First-principles data

compound, space group, functional, shear modulus [GPa], Young's modulus E [GPa], Poisson's ratio ν, volumetric mass density [g/cc], B [GPa], universal anisotropy
Ag4 Ba2 In1 Sn3, P-4m2, r2SCAN, 21.0, 55.6, 0.33, 7.28, 52.9, 0.37
pentafluorophosphorane (PF5), P6_3/mmc, r²SCAN+rVV10, 7.6, 19.4, 0.28, 2.80, 15.0, 2.0
Bi1 Cu1 O3, P2_1/c, r2SCAN, 32.6, 79.5, 0.22, 7.82, 45.7, 0.75
Ba2AgF8, Immm, r2SCAN, 20.8, 54.6, 0.31, 5.26, 46.8, 1.3